Compound & Symmetry & Method & Formation energy per atom [eV per atom] & observed \\
\hline
CsReO4 & Pbcn & r2SCAN+rVV10 & -2.0 & CsReO4 (Pnma): formation enthalpy = -1076 kJ/mol, or -1.859 eV/atom (298 K) \\